Calculated properties

DFT (LDA) predicts that monoclinic magnesium metastannate in Cm, #8 (remark: doubtful: it includes the strain energy of another functional's geometry) has a formation enthalpy of -2.15 eV/atom.

In experiments on MgTe (phase not stated), the formation enthalpy is -50 kcal/mol (298 K). DFT-PBEsol gives MgTe in Fm-3m a formation enthalpy of -0.86 eV/atom.

DFT (r2SCAN) predicts that rhombohedral silver tantalate in R-3c, #167 has a formation enthalpy of -2.25 eV/atom.

WC gives orthorhombic PdNiGe2 in Pmc21, #26 (remark: doubtful: it includes the strain energy of another functional's geometry) a formation enthalpy of -0.43 eV/atom.

DFT-PBEsol predicts that trigonal LaYCF in P3m1, #156 (superlattice with 3/3 periodicity) has a formation enthalpy of -1.55 eV/atom.

rVV10 gives orthorhombic TaMo2 in Fmmm, #69 (remark: doubtful: it includes the strain energy of another functional's geometry) a formation enthalpy of -0.08 eV/atom.

PET-OMat-S (machine-learned potential) gives monoclinic CoNiAgCuSn4 in P2/m, #10 (superlattice with 1/1 periodicity) a formation enthalpy of -0.06 eV/atom.

DFT (LDA) predicts that monoclinic YGaSc4N6 in P2/m, #10 (superlattice with 1/1 periodicity) has a formation enthalpy of -1.88 eV/atom.

DFT-PBEsol predicts that YHO2 in P21/m has a formation enthalpy of -2.75 eV/atom.

RPBE predicts that hexagonal ordered W0.5Mo0.5Co3 in P-6m2, #187 has a formation enthalpy of -0.03 eV/atom.

DFT-PBE gives hexagonal CrFeCN in P-6m2, #187 (superlattice with 3/3 periodicity) a formation enthalpy of 0.07 eV/atom.

DFT (r2SCAN) gives a two-dimensional structure of molybdenum ditelluride (remark: doubtful: it includes the strain energy of another functional's geometry) a formation enthalpy of -0.31 eV/atom.

BLYP gives MgZnCd2Te4 in Pmm2 (1 + 1 superlattice) (remark: doubtful: it includes the strain energy of another functional's geometry) a formation enthalpy of -0.63 eV/atom.

Experiment gives LiTaO3 (hexagonal, R3c) a formation enthalpy of -1419.2 kJ/mol (298 K). DFT-PBEsol gives LiTaO3 in R-3c a formation enthalpy of -2.75 eV/atom.

DFT-PBE gives B2NAs in R3m a formation enthalpy of 0.16 eV/atom.

DFT (r2SCAN) predicts that monoclinic PtPdTe2Se2 in Pm, #6 (remark: doubtful: it includes the strain energy of another functional's geometry) has a formation enthalpy of -0.36 eV/atom.

MS2 predicts that hexagonal ordered W0.5Mo0.5S2 in P-6m2, #187 (remark: doubtful: it includes the strain energy of another functional's geometry) has a formation enthalpy of -0.88 eV/atom.

SevenNet-l3i5 (machine-learned potential) predicts that rhombohedral ordered AlAs0.5P0.5 in R3m, #160 has a formation enthalpy of -0.57 eV/atom.

DFT-PBEsol gives monoclinic HfZr2MoC2N2 in Cm, #8 (superlattice with 1/1 periodicity) a formation enthalpy of -0.81 eV/atom.

DFT-PBE gives NbWGe2Si2 in Cmmm a formation enthalpy of -0.23 eV/atom.

PET-OMAD-S (machine-learned potential) predicts that orthorhombic PtPdGe2 in Pmc21, #26 has a formation enthalpy of -0.52 eV/atom.

MACE-MPA-0 (machine-learned potential) predicts that monoclinic IrPtCo2Si4 in Pm, #6 (superlattice with 1/1 periodicity) has a formation enthalpy of -0.62 eV/atom.

DFT-PBEsol gives Fe2CuNi in P4/mmm (remark: doubtful: it includes the strain energy of another functional's geometry) a formation enthalpy of 0.07 eV/atom.

DFT-PBEsol predicts that monoclinic BaCaZrNbO6 in Cm, #8 (superlattice with 1/1 periodicity) has a formation enthalpy of -3.12 eV/atom.

vdW-DF-C09 gives orthorhombic TaW2 in Fmmm, #69 a formation enthalpy of -0.08 eV/atom.

DFT-PBE gives trigonal In2GaAs2Sb in P3m1, #156 (remark: doubtful: it includes the strain energy of another functional's geometry) a formation enthalpy of -0.20 eV/atom.

PET-OMat-S (machine-learned potential) gives In2BiSbS4 in C2/m a formation enthalpy of -0.31 eV/atom.

PET-OMat-S (machine-learned potential) gives Ru2ZnGe in P4/mmm a formation enthalpy of -0.09 eV/atom.

PET-OMat-S (machine-learned potential) predicts that rhombohedral Hf3CN in R-3, #148 has a formation enthalpy of -1.11 eV/atom.

SevenNet-l3i5 (machine-learned potential) gives trigonal GaAlNAs in P3m1, #156 a formation enthalpy of -0.25 eV/atom.

MACE-MPA-0 (machine-learned potential) gives HfTiPdZn in P4/mmm (4 + 4 superlattice) a formation enthalpy of -0.37 eV/atom.

DFT-PBE gives NaAgAuAs in C2/m (2 + 2 superlattice) a formation enthalpy of -0.20 eV/atom.